DD-PBE0 gives interstitial H in amorphous In-Ga-Zn oxide (In:Ga:Zn = 5:1:6) (162-atom sample no. 4, Fermi level at the conduction band minimum, against ½H2) (remark: a learned potential made the glass; not checked against measurements) a site-minimum formation energy, charge +1 of -0.66 eV, a most-stable-site formation energy (charge -1, only hydridic H counted at -1) of 0.69 eV and a ΔEf of OH adjacent to two trapped electrons at its lowest-energy site (q = -1) of 0.09 eV.

HSE06-D3(BJ)//r²SCAN+rVV10 predicts that the etch step (*Si)2(*SiH)Si(OH) + H2O(g) + H2O(g) → (*Si)2Si(OH)2 + *SiH2 + H2O(g) (H2O breaking the Si-Si dimer bond, with a second H2O as the proton's relay) on Si(100)-(2×1) with one OH and one H on each dimer, all OH on the same side of the dimer row (in-plane supercell area: 1.18 nm2) (remark: not checked against measurements) has a combined adsorption energy of the two reactant molecules before reaction (negative = exothermic) of -1.33 eV, a ΔEr from isolated reactants to desorbed products of -0.90 eV, a reaction energy with products still adsorbed, relative to the separated reactants of -1.20 eV and an E_des of the gaseous product of 0.30 eV.

PBEsol on r²SCAN geometries predicts that the recoil ejection of Si(NH2) from the surface of restructured model of amorphous Si3N4 containing NH2 and NH (recoil group: whole Si(NH2), direction: outward normal, Si-N bonds to surface: 3, depth of group's Si below highest atom: 2.25 Å, cell: 1.16 nm², temperature: 0 K) (remark: not checked against measurements; a learned potential made the glass) has an unrelaxed removal energy of neutral Si(NH2) (all atoms fixed) of 12.49 eV.

rev-vdW-DF2 predicts that MoO(CH2CHCHCH2)* dissociation to Mo(CH2CHCHCH2)* + O* at the (110) surface of molybdenum (remark: this method missed its lab check; close to its periodic image, so may depend on the cell's size; no saddle was found on the path) has a proposed-path barrier height above the adsorbed initial state of 0.72 eV.